N12 gives Mg4ZnTe5 in R-3m a volume of 25 Å³ per atom.
r²SCAN predicts that PbSi3 in P3m1 has a volume of 24 Å³ per atom.
PET-OMat-S (machine-learned potential) gives Mg4SSe2Te in I-42m a volume of 28 Å³ per atom.
HSE06 predicts that Ag2Ni5Sb in I4/mmm has a volume of 13 Å³ per atom.
SevenNet-l3i5 (machine-learned potential) gives ordered Mg0.8Zn0.2S in R3m (uniaxially strained by -1.5% along [11-20]) a volume of 22 Å³ per atom.
rVV10 gives C18H10Cl2O2Te2 in P-1 a volume of 12 Å³ per atom.
SevenNet-l3i5 (machine-learned potential) predicts that CeZrSbO6 in P312 has a volume of 15 Å³ per atom.
GAM gives Sn5SSe3Te in I4mm (at 1 GPa) a volume of 31 Å³ per atom.